Relaxed structures from a DFT study of interstitial Mn in Ge4Se3S (P-1)

They can include metastable forms and reference structures, such as a clean host or a free molecule. Learned potentials proposed many of the starting structures, and made any amorphous part.

A periodic cell (Ge32MnS8Se24, charge -1, atomic moments summing to 2.6 μB), relaxed in r2SCAN+rVV10 with forces of up to 0.23 eV/Å left:
65
Lattice="-11.7588 0.0165 -0.0215 3.5389 -2.9523 -10.8487 -3.7098 -11.5476 0.0072" pbc="T T T"
Ge -7.008 -7.641 -9.653
Ge -5.907 -13.478 -9.572
Ge -1.173 -7.663 -9.56
Ge -11.744 -13.436 -9.501
Ge -3.414 -10.542 -9.453
Ge 1.324 -4.795 -9.46
Ge -9.337 -10.579 -9.449
Ge -4.545 -4.783 -9.434
Se -5.941 -10.931 -9.348
Se -9.508 -8.024 -9.31
Se -7.062 -5.136 -9.272
Se -8.404 -13.794 -9.183
Se -2.502 -13.823 -9.175
Se -3.634 -8.026 -9.152
Se -1.195 -5.144 -9.191
Se -0.048 -10.931 -9.129
S -3.059 -10.917 -7.055
Se -6.568 -8.074 -7.091
S -9.969 -5.172 -7.066
Se -1.776 -2.203 -7.055
S -8.785 -10.857 -7.029
Se -0.685 -7.989 -7.009
S -4.134 -5.117 -7.033
Se -7.648 -2.237 -6.988
Ge -10.004 -7.52 -6.884
Ge -6.325 -10.627 -6.829
Ge -2.981 -13.305 -6.665
Ge -7.568 -4.797 -6.719
Ge -1.743 -4.739 -6.692
Ge -0.658 -10.515 -6.569
Ge -5.143 -1.798 -6.612
Ge -4.092 -7.512 -6.538
Mn -8.463 -8.87 -5.398
Ge -10.623 -9.752 -4.302
Ge -7.995 -6.547 -4.31
Ge -5.416 -3.969 -4.153
Ge -12.76 -12.647 -4.118
Ge -6.928 -12.597 -4.057
Ge -4.643 -9.686 -4.08
Ge -2.083 -6.965 -4.12
Ge 0.356 -3.926 -4.142
Se -10.242 -12.26 -3.882
Se -4.4 -12.236 -3.852
Se -5.454 -6.511 -3.908
Se -11.314 -6.449 -3.909
S -7.233 -9.839 -3.8
S -2.011 -9.322 -3.787
S -3.074 -3.603 -3.807
S -9.033 -3.492 -3.809
Se -10.712 -9.348 -1.796
Se -8.383 -6.463 -1.764
Se -6.036 -3.584 -1.667
Se -11.922 -3.54 -1.67
Se -2.52 -6.474 -1.638
Se -9.486 -0.624 -1.638
Ge -13.274 -9.615 -1.48
Se -4.82 -9.371 -1.524
Ge -2.691 -3.925 -1.461
Se -3.582 -0.786 -1.522
Ge -7.372 -9.755 -1.437
Ge -10.853 -6.841 -1.405
Ge -8.551 -3.932 -1.446
Ge -6.102 -1.05 -1.36
Ge -0.234 -1.02 -1.352
Ge -5.009 -6.852 -1.346

A periodic cell (Ge32MnS8Se24, charge +1, atomic moments summing to 3.8 μB), relaxed in r2SCAN+rVV10 with forces of up to 0.26 eV/Å left:
65
Lattice="-11.7588 0.0165 -0.0215 3.5389 -2.9523 -10.8487 -3.7098 -11.5476 0.0072" pbc="T T T"
Ge -7.026 -7.62 -9.671
Ge -1.174 -7.624 -9.604
Ge -5.882 -13.494 -9.533
Ge -11.749 -13.434 -9.504
Ge -9.312 -10.554 -9.451
Ge -3.383 -10.551 -9.455
Ge 1.286 -4.747 -9.509
Ge -4.554 -4.774 -9.442
Se -5.896 -10.944 -9.333
Se -9.53 -8.003 -9.344
Se -7.073 -5.125 -9.262
Se -8.395 -13.785 -9.191
Se -2.508 -13.781 -9.193
Se -0.046 -10.918 -9.177
Se -3.648 -8.02 -9.214
Se -1.229 -5.114 -9.223
S -2.982 -10.909 -7.061
S -8.759 -10.848 -7.062
Se -6.529 -8.063 -7.13
Se -0.713 -7.978 -7.059
S -10.002 -5.112 -7.114
Ge -10.06 -7.445 -6.968
S -4.119 -5.126 -7.047
Se -7.643 -2.203 -6.995
Se -1.768 -2.209 -7.031
Ge -6.305 -10.633 -6.861
Ge -8.827 -13.324 -6.668
Ge -2.959 -13.318 -6.685
Ge -12.371 -10.525 -6.719
Ge -4.018 -7.52 -6.681
Ge -7.584 -4.747 -6.744
Ge -1.728 -4.749 -6.713
Mn -8.428 -8.665 -5.484
Ge -7.949 -6.446 -4.255
Ge -5.419 -3.98 -4.156
Ge -4.421 -9.726 -4.088
Ge -2.072 -6.958 -4.119
Ge 0.316 -3.942 -4.103
Ge -9.154 -1.112 -4.085
Ge -3.225 -1.117 -4.069
Ge -10.298 -9.868 -4.027
Se -11.329 -6.474 -3.888
Se -5.45 -6.508 -3.88
Se -10.313 -12.326 -3.789
Se -4.404 -12.256 -3.828
S -7.616 -9.857 -3.766
S -1.961 -9.363 -3.789
S -3.074 -3.617 -3.796
S -9.065 -3.5 -3.79
Se -8.402 -6.454 -1.755
Se -6.036 -3.624 -1.659
Se -10.742 -9.355 -1.636
Se -4.838 -9.393 -1.589
Se -2.519 -6.499 -1.639
Se -11.939 -3.562 -1.641
Se -9.532 -0.648 -1.598
Se -3.581 -0.796 -1.53
Ge -7.37 -9.781 -1.389
Ge -13.317 -9.659 -1.441
Ge -10.878 -6.811 -1.408
Ge -8.554 -3.929 -1.433
Ge -2.701 -3.95 -1.445
Ge -5.008 -6.861 -1.347
Ge -6.1 -1.119 -1.261
Ge -0.277 -1.042 -1.318

A periodic cell (Ge32MnS8Se24, charge +2, atomic moments summing to 4.5 μB), relaxed in r2SCAN+rVV10 with forces of up to 0.13 eV/Å left:
65
Lattice="-11.7588 0.0165 -0.0215 3.5389 -2.9523 -10.8487 -3.7098 -11.5476 0.0072" pbc="T T T"
Ge -7.028 -7.585 -9.647
Ge -1.158 -7.597 -9.578
Ge -5.858 -13.486 -9.491
Ge -11.714 -13.395 -9.522
Ge -9.367 -10.49 -9.547
Ge 1.309 -4.758 -9.494
Ge -3.367 -10.52 -9.414
Ge -4.521 -4.781 -9.409
Se -5.882 -10.939 -9.314
Se -9.539 -7.959 -9.318
Se -8.357 -13.797 -9.156
Se -2.477 -13.772 -9.2
Se -3.62 -8 -9.166
Se -7.05 -5.103 -9.19
Se -1.203 -5.087 -9.195
Se -0.07 -10.885 -9.149
S -8.726 -10.944 -7.134
Se -6.469 -8.057 -7.112
S -10.002 -5.069 -7.096
S -2.98 -10.881 -7.015
Se -0.725 -7.936 -7.028
S -4.078 -5.123 -7.012
Se -7.614 -2.214 -7.005
Se -1.731 -2.175 -6.98
Ge -6.237 -10.673 -6.871
Ge -10.086 -7.39 -6.93
Ge -12.358 -10.475 -6.672
Ge -7.58 -4.754 -6.705
Ge -1.692 -4.734 -6.68
Ge -2.935 -13.286 -6.639
Ge -3.966 -7.509 -6.631
Ge -5.104 -1.844 -6.648
Mn -8.442 -8.967 -5.785
Ge -4.344 -9.764 -4.093
Ge -2.038 -6.935 -4.099
Ge -5.437 -3.96 -4.091
Ge -11.332 -3.92 -4.103
Ge -3.091 -1.164 -4.111
Ge -9.018 -1.115 -4.085
Ge -10.327 -9.729 -3.923
Ge -7.928 -6.83 -3.949
Se -11.281 -6.478 -3.853
Se -4.279 -12.305 -3.809
Se -10.201 -12.235 -3.781
S -1.954 -9.352 -3.757
Se -5.42 -6.501 -3.778
S -3.054 -3.574 -3.766
S -8.951 -3.528 -3.759
S -7.892 -9.278 -3.529
Se -4.786 -9.39 -1.571
Se -2.461 -6.469 -1.602
Se -11.854 -3.567 -1.612
Se -5.989 -3.558 -1.605
Se -3.511 -0.76 -1.579
Se -9.425 -0.647 -1.589
Se -10.807 -9.296 -1.527
Se -8.386 -6.375 -1.533
Ge -13.333 -9.665 -1.38
Ge -2.621 -3.923 -1.38
Ge -8.512 -3.837 -1.382
Ge -4.946 -6.86 -1.268
Ge -10.904 -6.748 -1.349
Ge -6.034 -1.045 -1.279
Ge -0.16 -1.049 -1.291
Ge -7.183 -9.881 -0.956

A periodic cell (Ge32MnS8Se24, charge +3, atomic moments summing to 3.8 μB), relaxed in r2SCAN+rVV10 with forces of up to 0.12 eV/Å left:
65
Lattice="-11.7588 0.0165 -0.0215 3.5389 -2.9523 -10.8487 -3.7098 -11.5476 0.0072" pbc="T T T"
Ge -9.799 -10.31 -10.37
Ge -7.262 -7.313 -10.319
Ge -5.888 -13.48 -9.487
Ge -11.762 -13.435 -9.531
Ge -1.162 -7.62 -9.459
Ge -4.567 -4.758 -9.454
Ge -3.388 -10.571 -9.371
Se -5.866 -10.992 -9.264
Se -0.222 -10.905 -9.263
Se -7.108 -5.043 -9.261
Ge 1.303 -4.814 -9.316
Se -8.369 -13.766 -9.21
Se -2.502 -13.831 -9.166
Se -3.639 -8.063 -9.202
Se -9.566 -7.957 -9.24
Se -1.221 -5.118 -9.143
Mn -7.734 -9.572 -8.578
S -4.145 -5.152 -7.062
S -2.966 -10.948 -6.997
Se -7.58 -2.204 -7.027
Se -1.773 -2.198 -6.983
S -8.803 -10.885 -6.894
Se -6.576 -8.023 -6.921
Se -0.7 -8.026 -6.913
S -9.984 -5.057 -6.927
Ge -2.949 -13.354 -6.678
Ge -8.755 -13.314 -6.699
Ge -12.312 -10.579 -6.702
Ge -4.086 -7.579 -6.723
Ge -7.555 -4.747 -6.696
Ge -1.781 -4.727 -6.677
Ge -9.989 -7.418 -6.366
Ge -6.746 -10.33 -5.72
Ge -1.895 -7.174 -4.59
Ge -11.188 -4.035 -4.348
Ge -10.309 -9.779 -4.131
Ge -4.301 -9.84 -4.099
Ge -7.866 -6.866 -4.124
Ge -5.446 -3.966 -4.095
Ge -8.982 -1.158 -4.148
Ge -3.093 -1.239 -4.042
Se -11.198 -6.57 -3.931
Se -4.295 -12.364 -3.76
Se -10.175 -12.289 -3.812
S -1.901 -9.487 -3.837
Se -5.37 -6.506 -3.797
S -8.878 -3.589 -3.825
S -7.897 -9.317 -3.748
S -3.061 -3.647 -3.706
Se -2.529 -6.469 -1.685
Se -11.894 -3.566 -1.677
Se -10.702 -9.416 -1.633
Se -4.843 -9.4 -1.614
Se -8.316 -6.486 -1.62
Se -5.983 -3.589 -1.579
Se -9.428 -0.706 -1.619
Se -3.552 -0.728 -1.569
Ge -13.225 -9.729 -1.464
Ge -8.476 -3.949 -1.451
Ge -10.768 -6.921 -1.382
Ge -7.318 -9.772 -1.313
Ge -5.034 -6.881 -1.286
Ge -2.67 -3.935 -1.323
Ge -6.069 -1.047 -1.3
Ge -0.172 -1.022 -1.249

A periodic cell (Ge32MnS8Se24, charge +3, atomic moments summing to 3.8 μB), relaxed in r2SCAN+rVV10 with forces of up to 0.15 eV/Å left:
65
Lattice="-11.7588 0.0165 -0.0215 3.5389 -2.9523 -10.8487 -3.7098 -11.5476 0.0072" pbc="T T T"
Ge -5.96 -13.39 -9.553
Ge -11.817 -13.369 -9.547
Ge -9.38 -10.502 -9.477
Ge -6.971 -7.684 -9.501
Ge -1.076 -7.637 -9.479
Ge -3.418 -10.563 -9.402
Ge -4.59 -4.786 -9.388
Ge 1.339 -4.777 -9.383
Se -8.431 -13.806 -9.214
Se -2.553 -13.778 -9.194
Se -5.983 -10.9 -9.181
Se -0.129 -10.864 -9.18
Se -9.47 -7.982 -9.184
Se -3.58 -8.022 -9.188
Se -7.065 -5.144 -9.16
Se -1.188 -5.101 -9.12
S -8.942 -10.886 -7.053
S -2.997 -10.897 -7.031
Se -6.531 -8.052 -6.953
Se -0.669 -7.944 -6.968
S -9.95 -5.091 -7.006
Se -1.674 -2.254 -6.989
Se -7.658 -2.171 -7.001
S -4.039 -5.234 -6.945
Ge -8.892 -13.282 -6.782
Ge -6.614 -10.519 -6.801
Ge -2.819 -13.296 -6.697
Ge -0.611 -10.493 -6.668
Ge -3.973 -7.743 -6.671
Ge -9.91 -7.519 -6.674
Ge -7.595 -4.694 -6.709
Ge -1.608 -4.839 -6.596
Ge -6.361 -12.546 -5.03
Ge -5.217 -4.437 -4.911
Ge -4.3 -9.653 -4.104
Ge -10.263 -9.634 -4.062
Ge -7.942 -6.92 -4.097
Ge 0.406 -3.935 -4.059
Ge -9.063 -1.154 -4.106
Ge -1.993 -6.918 -4.028
Se -4.186 -12.199 -3.884
Se -5.394 -6.654 -3.852
S -2.965 -3.752 -3.861
S -7.894 -9.335 -3.786
Se -11.245 -6.449 -3.786
S -8.951 -3.541 -3.808
S -1.939 -9.319 -3.744
Se -10.28 -12.165 -3.641
Mn -4.604 -2.126 -3.53
Se -5.917 -3.484 -1.698
Se -10.767 -9.307 -1.569
Se -4.91 -9.347 -1.602
Se -8.32 -6.402 -1.603
Se -11.82 -3.556 -1.578
Se -9.513 -0.659 -1.605
Se -3.622 -0.685 -1.617
Se -2.442 -6.516 -1.527
Ge -8.433 -3.848 -1.466
Ge -13.304 -9.659 -1.387
Ge -7.44 -9.693 -1.431
Ge -2.572 -3.998 -1.409
Ge -10.82 -6.771 -1.278
Ge -4.951 -6.811 -1.266
Ge -0.262 -1.054 -1.302
Ge -6.039 -1.062 -1.019

A periodic cell (Ge32MnS8Se24, charge +2, atomic moments summing to 4.5 μB), relaxed in r2SCAN+rVV10:
65
Lattice="-11.7588 0.0165 -0.0215 3.5389 -2.9523 -10.8487 -3.7098 -11.5476 0.0072" pbc="T T T"
Ge -11.723 -13.383 -9.578
Ge -5.998 -13.308 -9.555
Ge -9.422 -10.485 -9.6
Ge -6.958 -7.656 -9.598
Ge -1.092 -7.698 -9.593
Ge 1.411 -4.795 -9.512
Ge -3.518 -10.523 -9.403
Ge -4.539 -4.746 -9.432
Se -9.481 -7.986 -9.297
Se -3.595 -8.003 -9.258
Se -7.033 -5.112 -9.284
Se -8.437 -13.775 -9.205
Se -2.459 -13.815 -9.152
Se -0.14 -10.869 -9.227
Se -6.026 -10.821 -9.206
Se -1.119 -5.14 -9.208
S -9.961 -5.078 -7.153
S -8.831 -10.941 -7.143
Se -6.537 -7.942 -7.069
Se -0.679 -7.931 -7.086
S -4.118 -5.106 -7.062
Se -7.657 -2.193 -7.074
S -3.089 -10.808 -7.018
Se -1.837 -2.129 -6.994
Ge -9.93 -7.483 -6.822
Ge -7.581 -4.727 -6.775
Ge -6.43 -10.462 -6.707
Ge -0.679 -10.458 -6.743
Ge -4.029 -7.536 -6.726
Ge -5.154 -1.831 -6.705
Ge -1.793 -4.649 -6.59
Ge -3.119 -13.141 -6.318
Ge -9.98 -9.94 -5.171
Ge -3.081 -1.23 -4.313
Ge -4.376 -9.697 -4.155
Ge -7.968 -6.921 -4.212
Ge -2.028 -6.921 -4.154
Ge -11.247 -4 -4.174
Ge -5.45 -3.956 -4.178
S -7.901 -9.359 -4.065
Ge -8.963 -1.127 -4.148
Se -10.169 -12.244 -3.988
Se -4.287 -12.268 -3.901
Se -11.259 -6.544 -3.885
Se -5.43 -6.507 -3.864
S -3.034 -3.619 -3.891
S -1.976 -9.325 -3.825
S -8.885 -3.554 -3.816
Mn -8.973 -10.656 -2.376
Se -8.345 -6.524 -1.687
Se -2.476 -6.44 -1.662
Se -11.804 -3.579 -1.713
Se -9.355 -0.66 -1.662
Se -4.773 -9.349 -1.597
Se -5.926 -3.662 -1.632
Se -3.464 -0.748 -1.603
Se -10.818 -9.279 -1.457
Ge -2.572 -3.915 -1.485
Ge -13.312 -9.685 -1.437
Ge -10.833 -6.775 -1.359
Ge -4.979 -6.806 -1.351
Ge -8.455 -3.989 -1.434
Ge -0.075 -1.094 -1.348
Ge -5.81 -1.381 -0.597
Ge -6.96 -9.907 -0.515

A periodic cell (Ge32MnS8Se24, charge +2, atomic moments summing to 4.5 μB), relaxed in r2SCAN+rVV10 with forces of up to 0.11 eV/Å left:
65
Lattice="-11.7588 0.0165 -0.0215 3.5389 -2.9523 -10.8487 -3.7098 -11.5476 0.0072" pbc="T T T"
Ge -1.176 -7.618 -9.732
Ge -5.838 -13.478 -9.61
Ge -7.046 -7.614 -9.566
Ge -11.766 -13.395 -9.512
Ge -3.407 -10.579 -9.485
Ge -4.553 -4.836 -9.54
Ge 1.363 -4.837 -9.476
Ge -9.39 -10.506 -9.373
Se -2.475 -13.835 -9.266
Se -3.631 -8.043 -9.298
Se -7.077 -5.107 -9.253
Se -1.189 -5.117 -9.313
Se -8.326 -13.843 -9.177
Se -5.944 -10.943 -9.207
Se -0.119 -10.905 -9.202
Se -9.515 -7.992 -9.22
S -4.106 -5.123 -7.166
S -3.024 -10.946 -7.103
Se -0.621 -8.042 -7.147
Se -6.578 -7.933 -7.064
S -9.979 -5.124 -7.099
Se -1.767 -2.199 -7.11
S -8.959 -10.803 -6.969
Se -7.686 -2.186 -7.017
Ge -4.063 -7.522 -6.828
Ge -1.728 -4.725 -6.841
Ge -2.953 -13.352 -6.75
Ge -0.658 -10.587 -6.713
Ge -9.879 -7.517 -6.707
Ge -7.603 -4.739 -6.733
Ge -6.592 -10.427 -6.579
Ge -9.001 -13.167 -6.276
Ge -1.825 -7.098 -5.031
Ge -10.171 -9.74 -4.242
Ge -4.347 -9.721 -4.17
Ge -7.913 -6.924 -4.196
Ge -5.404 -3.987 -4.157
Ge -9.056 -1.163 -4.211
Ge 0.372 -4.005 -4.144
Ge -3.065 -1.205 -4.133
S -1.965 -9.329 -4.024
Se -11.287 -6.54 -3.962
Se -10.198 -12.296 -3.924
S -7.793 -9.357 -3.888
Se -5.369 -6.508 -3.881
Se -4.28 -12.293 -3.846
S -8.989 -3.572 -3.838
S -3.034 -3.609 -3.821
Mn -12.614 -8.035 -2.351
Se -4.801 -9.36 -1.679
Se -11.858 -3.645 -1.663
Se -5.977 -3.594 -1.686
Se -3.513 -0.693 -1.676
Se -10.629 -9.45 -1.597
Se -8.27 -6.458 -1.64
Se -9.408 -0.816 -1.63
Ge -7.323 -9.699 -1.486
Se -2.544 -6.418 -1.524
Ge -8.512 -3.915 -1.452
Ge -4.99 -6.854 -1.35
Ge -2.602 -3.924 -1.42
Ge -5.986 -1.093 -1.358
Ge -0.167 -1.132 -1.328
Ge -10.483 -6.993 -0.627
Ge -13.005 -10.144 -0.512

A periodic cell (Ge32MnS8Se24, charge +1, atomic moments summing to 3.8 μB), relaxed in r2SCAN+rVV10 with forces of up to 0.11 eV/Å left:
65
Lattice="-11.7588 0.0165 -0.0215 3.5389 -2.9523 -10.8487 -3.7098 -11.5476 0.0072" pbc="T T T"
Ge -11.762 -13.381 -9.69
Ge -1.08 -7.656 -9.597
Ge 1.241 -4.785 -9.575
Ge -5.885 -13.425 -9.546
Ge -3.467 -10.604 -9.507
Ge -7.009 -7.582 -9.47
Ge -9.298 -10.524 -9.442
Ge -4.582 -4.767 -9.397
Se -2.513 -13.779 -9.348
Se -1.278 -5.134 -9.323
Se -8.359 -13.787 -9.162
Se -5.965 -10.902 -9.207
Se -0.062 -10.89 -9.238
Se -3.583 -8.055 -9.241
Se -9.482 -7.993 -9.196
Se -7.12 -5.08 -9.123
S -10.358 -5.153 -7.2
S -2.984 -10.932 -7.109
Se -0.719 -8.032 -7.062
S -4.035 -5.125 -7.056
Se -7.518 -2.129 -7.122
S -8.835 -10.848 -7.045
Se -6.554 -7.939 -6.988
Se -1.666 -2.256 -7.042
Ge -2.949 -13.297 -6.915
Ge -12.352 -10.539 -6.77
Ge -1.564 -4.83 -6.791
Ge -6.455 -10.483 -6.706
Ge -10 -7.492 -6.7
Ge -8.731 -13.232 -6.645
Ge -4.061 -7.477 -6.621
Ge -7.108 -4.608 -6.606
Mn -9.337 -3.516 -5.979
Ge -10.25 -9.738 -4.128
Ge -4.338 -9.74 -4.132
Ge -7.938 -6.914 -4.136
Ge -2.037 -6.932 -4.107
Ge -5.459 -3.973 -4.12
Ge -3.112 -1.166 -4.145
Ge -12.765 -12.618 -4.048
Ge 0.303 -3.941 -3.999
Se -5.397 -6.509 -3.872
Se -10.221 -12.281 -3.825
Se -4.3 -12.289 -3.842
S -7.868 -9.33 -3.798
S -1.969 -9.342 -3.756
Se -11.291 -6.473 -3.82
S -3.073 -3.567 -3.781
S -9.053 -3.472 -3.666
Se -4.89 -9.348 -1.654
Se -3.562 -0.683 -1.663
Se -10.773 -9.346 -1.635
Se -8.325 -6.537 -1.591
Se -2.474 -6.443 -1.619
Se -5.919 -3.61 -1.593
Se -11.89 -3.536 -1.563
Se -9.452 -0.648 -1.575
Ge -13.287 -9.666 -1.397
Ge -7.414 -9.688 -1.418
Ge -4.963 -6.823 -1.354
Ge -2.657 -3.91 -1.381
Ge -10.838 -6.829 -1.308
Ge -6.059 -1.074 -1.325
Ge -0.205 -1.018 -1.329
Ge -8.247 -4.157 -0.739

A periodic cell (Ge72MnS18Se54, charge +1, atomic moments summing to 3.8 μB), relaxed in r2SCAN+rVV10:
145
Lattice="7.2487 8.5952 -10.8559 7.1351 8.7137 10.8612 10.3895 -8.62 10.8881" pbc="T T T"
Se 7.943 9.377 -7.063
Ge 8.424 6.879 -6.608
Ge 7.551 4.643 -4.113
Ge 10.028 7.583 -4.099
Ge 12.351 10.401 -4.101
Se 10.088 5.044 -3.856
S 12.414 7.975 -3.791
Se 10.585 2.169 -1.652
Se 4.697 2.175 -1.645
Se 7.147 5.001 -1.591
Se 13.008 5.072 -1.623
Se 9.576 7.931 -1.583
Se 11.915 10.852 -1.615
Ge 8.061 1.847 -1.428
Ge 13.934 1.842 -1.434
Ge 2.171 1.851 -1.441
Ge 10.505 4.701 -1.355
Ge 12.863 7.61 -1.416
Ge 11.766 13.395 -1.439
Ge 4.617 4.704 -1.329
Ge 9.414 10.483 -1.322
Ge 7.174 7.448 -0.983
Ge 6.078 1.038 1.345
Ge 11.942 1.038 1.34
Ge 17.826 1.034 1.286
Ge 10.885 6.829 1.322
Ge 8.503 3.877 1.4
Ge 14.373 3.909 1.428
Ge 16.723 6.81 1.375
Ge 13.286 9.687 1.444
Ge 15.641 12.609 1.4
Se 15.302 0.672 1.537
Se 3.576 0.666 1.646
Se 9.455 0.661 1.64
Se 5.982 3.578 1.64
Se 8.356 6.441 1.571
Se 10.758 9.352 1.64
Se 13.129 12.225 1.642
Se 11.858 3.566 1.66
Se 17.751 3.558 1.66
Se 14.225 6.436 1.665
Se 16.618 9.342 1.681
Se 15.544 15.14 1.758
S 15.512 -2.313 3.7
S 4.224 -2.25 3.777
S 10.012 -2.232 3.788
Se 6.484 0.694 3.846
S 14.837 3.489 3.812
S 3.118 3.557 3.8
S 8.931 3.559 3.78
Se 5.385 6.494 3.849
Se 11.242 6.476 3.834
S 7.827 9.321 3.788
S 13.71 9.324 3.814
Se 10.13 12.223 3.827
Se 12.412 0.67 3.851
Se 17.133 6.443 3.871
Se 16.066 12.259 3.884
Ge 14.862 1.113 3.962
Ge 6.586 -1.875 4.104
Ge 12.441 -1.916 4.082
Ge 8.997 1.138 4.126
Ge 3.257 1.159 4.137
Ge 5.495 3.946 4.129
Ge 11.306 3.936 4.141
Ge 7.894 6.913 4.1
Ge 10.213 9.688 4.123
Ge 12.633 12.678 4.112
Ge 17.232 3.897 4.152
Ge 13.759 6.904 4.156
Ge 19.654 6.882 4.162
Ge 16.091 9.7 4.168
Mn 16.554 -0.71 4.936
Ge 6.199 -3.969 6.739
Ge 8.675 -1.01 6.734
Ge 13.463 4.747 6.732
Ge 19.345 4.735 6.742
Ge 7.574 4.768 6.736
Ge 9.895 7.569 6.747
Ge 15.782 7.564 6.736
Ge 18.258 10.524 6.724
Ge 12.361 10.552 6.727
Ge 12.064 -3.978 6.774
Ge 10.992 1.778 6.765
Ge 14.403 -0.987 6.901
Ge 16.821 1.891 6.875
Se 8.721 -3.561 7.023
Se 7.626 2.215 7.011
Se 13.523 2.188 7.03
Se 12.418 7.992 6.999
Se 18.305 7.974 7.01
Se 14.585 -3.538 7.068
S 11.059 -0.639 7.101
Se 19.367 2.185 7.07
S 9.959 5.14 7.063
S 15.837 5.137 7.076
S 21.725 5.121 7.081
S 14.742 10.937 7.058
S 20.64 10.909 7.064
S 16.819 -0.533 7.269
Se 9.213 -6.434 9.218
Se 8.132 -0.659 9.217
Se 10.546 2.242 9.248
Se 7.045 5.122 9.221
Se 12.923 5.113 9.211
Se 18.794 5.104 9.216
Se 9.459 8.024 9.24
Se 15.338 8.025 9.225
Se 21.215 8.015 9.228
Se 11.626 -3.531 9.264
Se 13.964 -0.636 9.342
Se 16.395 2.287 9.328
Ge 10.397 4.783 9.43
Ge 9.122 -3.902 9.523
Ge 11.435 -0.994 9.484
Ge 8.039 1.875 9.514
Ge 13.875 1.923 9.543
Ge 16.266 4.833 9.458
Ge 18.711 7.64 9.513
Ge 6.951 7.657 9.482
Ge 12.835 7.652 9.499
Ge 14.268 3.985 12.219
Ge 20.115 3.961 12.2
Ge 22.473 6.822 12.196
Ge 13.034 -4.716 12.312
Ge 15.339 -1.781 12.255
Ge 11.893 1.062 12.308
Ge 17.752 1.075 12.322
Ge 10.836 6.833 12.274
Ge 16.727 6.829 12.287
Se 19.946 6.505 12.427
Se 12.851 -2.181 12.521
Se 15.236 0.749 12.545
Se 11.76 3.601 12.491
Se 17.618 3.599 12.5
Se 14.191 6.526 12.484
S 12.331 0.71 14.679
Se 14.666 3.66 14.723
Ge 14.707 1.11 15.031
Ge 11.362 4.045 14.981
Ge 17.19 4.071 15
Ge 14.41 -1.049 17.6
Ge 16.885 1.928 17.597
Se 16.936 -0.63 17.874
S 19.266 2.307 17.946

A periodic cell (Ge32MnS8Se24, charge +2, atomic moments summing to 4.5 μB), relaxed in r2SCAN+rVV10 with forces of up to 0.17 eV/Å left:
65
Lattice="-11.7588 0.0165 -0.0215 3.5389 -2.9523 -10.8487 -3.7098 -11.5476 0.0072" pbc="T T T"
Ge -11.827 -13.36 -9.709
Ge -5.946 -13.381 -9.617
Ge 1.307 -4.749 -9.552
Ge -9.326 -10.563 -9.453
Ge -3.486 -10.56 -9.53
Ge -6.959 -7.707 -9.523
Ge -1.029 -7.64 -9.54
Ge -4.471 -4.751 -9.453
Se -2.571 -13.762 -9.331
Se -6.987 -5.163 -9.349
Se -8.409 -13.781 -9.206
Se -5.999 -10.867 -9.23
Se -0.095 -10.893 -9.215
Se -9.452 -8.032 -9.193
Se -3.552 -8.023 -9.221
Se -1.161 -5.119 -9.178
S -9.826 -5.175 -7.172
Se -7.552 -2.279 -7.172
S -8.873 -10.9 -7.053
S -3.031 -10.872 -7.113
S -4.091 -5.091 -7.051
Se -1.801 -2.171 -7.07
Se -0.659 -8.017 -7.017
Se -6.551 -7.945 -7.009
Ge -3.109 -13.195 -6.939
Ge -7.328 -4.896 -6.905
Ge -8.765 -13.285 -6.672
Ge -0.611 -10.559 -6.721
Ge -6.492 -10.514 -6.716
Ge -9.911 -7.621 -6.67
Ge -1.697 -4.723 -6.678
Ge -4.072 -7.475 -6.595
Mn -9.499 -3.203 -5.829
Ge -10.242 -9.739 -4.12
Ge -4.356 -9.72 -4.118
Ge -7.915 -6.917 -4.121
Ge -2.043 -6.917 -4.088
Ge -5.465 -3.969 -4.108
Ge -3.129 -1.158 -4.144
Ge -12.735 -12.613 -3.989
Se -4.314 -12.274 -3.868
Se -5.383 -6.519 -3.865
Ge 0.338 -3.966 -3.946
Se -10.219 -12.282 -3.811
S -7.863 -9.334 -3.796
S -1.98 -9.329 -3.76
Se -11.285 -6.47 -3.819
S -3.069 -3.57 -3.793
S -9.009 -3.499 -3.578
Se -3.556 -0.693 -1.651
Se -4.896 -9.356 -1.634
Se -10.784 -9.34 -1.633
Se -8.307 -6.548 -1.584
Se -2.47 -6.437 -1.6
Se -5.864 -3.623 -1.578
Se -11.896 -3.528 -1.562
Se -9.472 -0.623 -1.572
Ge -7.424 -9.696 -1.416
Ge -13.304 -9.637 -1.402
Ge -2.665 -3.903 -1.393
Ge -0.232 -1.001 -1.366
Ge -10.831 -6.824 -1.305
Ge -4.959 -6.827 -1.341
Ge -6.04 -1.092 -1.311
Ge -8.204 -4.17 -0.764
